Simulation summary

Al<sub>2</sub>GaIn<sub>3</sub>N<sub>6</sub> (100) (No. 5), 5.0-Å-thick slab by r2SCAN meta-GGA -> electron affinity (EA) 4.2 eV
LuH2Br (R-3m) by r2SCAN+D3(BJ) -> hole conductivity effective mass (directional harmonic mean) 0.238 m_0
ZrHf<sub>4</sub>C<sub>5</sub> (110) (No. 87), 10.3-Å-thick slab by HSE06 hybrid DFT -> average DOS within approximately ±0.2 eV of the Fermi level 0.079 states/eV per atom
Ta2WMoSe8 (P1), As substituting for Se (site 7 of 8), 1 in 16 by r2SCAN+rVV10 -> a 3.387 angstrom, b lattice parameter 5.855 angstrom, unit-cell parameter c 13.37 angstrom, avg. dopant–NN distance (3 neighbors) 2.544 angstrom, relative variation of the volume per atom -0.101 %